reaction Co(iPr-dad)2* → Co(iPr-dad)* + iPr-dad* on Si-terminated CoSi2(111) precovered with 2.0 N(CH3)2 per nm², 1.49 nm² cell, iPr-dad: 1,4-diisopropyl-1,4-diazabutadiene | rev-vdW-DF2 (remark: the barrier may be too high, as the path starts above the reactants' lowest state; DFT didn't follow the whole path) | Co–N distance in the transition state, breaking bond 2.02 angstrom | ν_imag of the transition state (magnitude, slab frozen) 103 1/cm | net atomic Bader charges summed over the adsorbate in the transition state -0.60 e | E_ZPE(TS) − E_ZPE(IS) 0.07 eV